According to r2SCAN+rVV10, the (010) surface of Mg3TeSe2 in Cc has an IP of 6.3 eV.

According to r2SCAN, Ba10Au5Al in Fmm2 has a net magnetic moment μ of 0.0 Bohr magnetons per atom.

At the r2SCAN level, Ta2Nb2V7Ge in P3m1, No. 156 shows a net magnetic moment μ of 0.0 Bohr magnetons per atom.

At the r2SCAN+rVV10 level, Mg3VS4 in P4/mmm shows a ΔEf of -1.6 eV per atom.

According to r2SCAN, Ti5O8 in Cm, No. 8 has a calculated density of 4.35 g cm⁻³, a cohesive energy of the solid of 6.73 eV per atom and a DOS at EF of 0.216 per eV per atom.

According to HSE06+D3, Sb2Se3 (antimony triselenide) in Pnma, No. 62 has a calculated direct band gap of 1.36 eV, a calculated density of 6.22 g cm⁻³ and an E_compound − E_competing phases of -53 meV per atom. When Sb2Se3 (Pnma) is measured, the smallest direct gap is 1.17 eV (orthorhombic, 298 K) and the density is 5.81 g/cm³ (orthorhombic, 298 K).

According to r2SCAN, CsAu3In4 in P4/mmm, No. 123 has a shear modulus of elasticity of 17 GPa and a Young's modulus E of 44 GPa.

At the phonons at Γ and the response to a field (r2SCAN) level, IrSbS3 in Pnma, No. 62 (temperature: 600, bands: hse06, carriers: electrons, doping: 19) shows a DC dielectric constant specified in the AMSET settings of 23.9 and an effective polar optical phonon energy of 16 meV.